Simulation summary

According to r²SCAN+rVV10, MnH3AsO6 (P63, no. 173) has a largest atomic moment of 2.40 μB, a magnetisation of 0.00 T and a lead of parallel spins over the best other order of -2 meV per magnetic atom. At the r²SCAN level, Ba2PtIrN2 (P42/mnm, no. 136) (remark: the magnetic order is undecided) shows a largest atomic moment of 0.09 μB, a magnetisation of 0.02 T, a size of the spin polarisation at Fermi level of 5 % and a lead of parallel spins over the best other order of 2 meV per magnetic atom. According to r²SCAN, Nb2Te (P4/nmm, no. 129) (remark: the magnetic order is undecided) has a largest atomic moment of 0.06 μB, a magnetisation of 0.01 T, a size of the spin polarisation at Fermi level of 14 % and a lead of parallel spins over the best other order of 0.0 meV per magnetic atom. According to r²SCAN, Mn3Sb2 (P42/nmc, no. 137) has a largest atomic moment of 4.25 μB, a magnetisation of 0.00 T and a lead of parallel spins over the best other order of -258 meV per magnetic atom.